r2SCAN+rVV10 gives tricarbonyl(1,3-cyclohexadiene)ruthenium adsorbed on hydroxylated anatase TiO2(001), with 4.7 terminal OH per nm² (molecular adsorbate, areal density 0.78 nm⁻²) (remark: the real surface's reconstruction is left out) a closest H···O hydrogen-bonding contact, surface O-H as donor of 2.05 angstrom and a maximum change in Ru–C bond length upon adsorption of 0.019 angstrom.
r2SCAN+rVV10 gives NH3 adsorbed on TiN(111), with a full layer of NH in the places of the next N (coverage 1.08 per nm², intact) (remark: an idealized termination) a closest H···N hydrogen-bonding contact, surface N-H as donor of 2.36 angstrom and a maximum change in N–H bond length upon adsorption of 0.004 angstrom.